Calculated properties

With ωB97M-V//r²SCAN+rVV10, we obtain for the reaction Zr* + 4 F* + C2H6(g) → Zr vacancy + ZrF3(C2H5)(g) + HF(g) at a top Zr atom (originally bonded to 6 F; already out on the surface, 6.4 Å from its lattice site) on ZrO2(-111) (monoclinic, fluorinated surface, 18.0 F/nm²) (in a rebuilt form of the surface, 1.33 nm² cell) (remark: r2SCAN+rVV10 missed its lab check on which materials etch; the surface has many rebuilt forms, and lower ones may exist; the surface is metastable, as it has a lower form) an overall reaction energy per atom removed of 4.95 eV.

Calculations on the reaction Sn* + 4 F* + 4 H2O(g) → Sn vacancy + Sn(OH)4(g) + 4 HF(g) at a top Sn atom (originally bonded to 6 F) on SnF4 surface with (001) orientation (1.65 nm² cell) with RPBE//r²SCAN+rVV10 (remark: r2SCAN+rVV10 missed its lab check on which materials etch) yield an overall reaction energy per atom removed of 2.65 eV.

With rev-vdW-DF2//r²SCAN+rVV10, we obtain for the etch reaction ZrF4(s) + 4 HNMe2(g) → Zr(NMe2)4(g) + 4 HF(g) of crystalline ZrF4 (C2/c) (remark: only r2SCAN+rVV10 has a lab check's verdict) an overall reaction energy per atom removed of 6.59 eV.

Calculations on the etch reaction AlF3(s) + CF3COOH(g) → AlF2(CF3COO)(g) + HF(g) of crystalline AlF3 (R-3c) with r²SCAN+rVV10 yield an overall reaction energy per atom removed of 3.19 eV.

Calculations on the reaction Ga* + 3 F* + 2 Ga(NMe2)3(g) → Ga vacancy + 3 GaF(NMe2)2(g) at a top Ga atom (originally bonded to 6 F) on hexacoordinate site on the (01-12) face of GaF3 (2.01 nm² cell) with HSE06-D3(BJ)//r²SCAN+rVV10 (remark: r2SCAN+rVV10 missed its lab check on which materials etch) yield an overall reaction energy per atom removed of 3.42 eV.

Calculations on the reaction Hf* + 4 F* + H(Me2amd)(g) → Hf vacancy + HfF3(Me2amd)(g) + HF(g) (Me2amd = N,N'-dimethylacetamidinate) at a top Hf atom (originally bonded to 6 F) on HfF4(-111) (1.78 nm² cell) with HSE06-D3(BJ)//r²SCAN+rVV10 (remark: r2SCAN+rVV10 missed its lab check on which materials etch) yield an overall reaction energy per atom removed of 2.93 eV.